DFT results

KAgO2 (C2/m, No. 12) by MACE-MPA-0 (machine-learned potential) -> shear modulus (Hill average) 15.03 GPa, Young's modulus (Hill average) 40.60 GPa, Poisson's ratio (Hill average) 0.351, longitudinal speed of sound in a polycrystal 3.900 km/s, transverse speed of sound in a polycrystal 1.869 km/s, elastic Debye temperature 242.1 K
Ta4Mo3 (I4/mmm, No. 139) by MACE-MPA-0 (machine-learned potential) -> shear modulus (Hill average) 75.25 GPa, Young's modulus (Hill average) 205.9 GPa, elastic constant C11 439.6 GPa, elastic constant C12 168.5 GPa, elastic constant C13 171.2 GPa, elastic constant C33 442.7 GPa
Al6P5As (P-4m2) by GFN1-xTB (tight binding) -> shear modulus (Hill average) 35.97 GPa, Young's modulus (Hill average) 92.03 GPa, elastic constant C11 124.8 GPa, elastic constant C12 29.96 GPa, elastic constant C13 53.65 GPa, elastic constant C33 101.3 GPa
Cs2NaAuO (P4/mmm) by SevenNet-l3i5+D3(BJ) (machine-learned potential) -> shear modulus (Hill average) 10.91 GPa, Young's modulus (Hill average) 27.46 GPa, elastic constant C11 39.70 GPa, elastic constant C12 7.65 GPa, elastic constant C13 8.80 GPa, elastic constant C33 40.41 GPa